formula, system, functional, remark, (+4/+3) charge transition level above the VBM of amorphous InGa3Zn2O8 [eV]
substitutional N on an O site near the amorphous HfO2/amorphous InGa3Zn2O8 interface, 2.3 Å into the a-InGa3Zn2O8 from interface 1, HSE06, one site in one model; a metastable level; the glass itself may hold the carrier; includes a wider rearrangement of the stack; its depth differs with its charge; this method missed its lab check, 2.37